Computed values

Ca3InP3 (space group Pnma) by DD-r2SCANH with spin-orbit coupling → calculated E_gap 1.89 eV
BaGa2Te4 (space group P4/nbm, No. 125) by r2SCAN+rVV10 → heat of formation -0.93 eV atom⁻¹
SnS grown at 300 °C (anion share 1) with Ag at a doping level of 10^19.1 cm⁻³ by HSE (33% exact exchange) with charged-cell correction → acceptor level measured from the valence-band edge 0.00141 eV
BN: monolayer hexagonal BN with 3 C and 1 O added, and 3 B removed, structure 9f48e4 by our DFT code (PBEsol) → energy relative to the starting structure -1.05 eV
Ba2F2Te (space group I4/mmm, No. 139) by HSE06 → calculated smallest valence-to-conduction band separation at the same k-point 3.22 eV
Na-doped (10^18.4 cm⁻³) SnS alloyed with 25% SnSe and grown at 300 °C with an anion share of 1 by VASP (PBEsol with hybrid band edges) (remark: in holes, at the solubility limit) → log10 of the maximum achievable doping in cm⁻³ 19.64
CMg2NaZr2 (space group P-3m1, No. 164) by r2SCAN → volume 21.9 Å3/atom
Hf2N2O (space group Iba2, No. 45) by r2SCAN → calculated smallest valence-to-conduction band separation at the same k-point 2.71 eV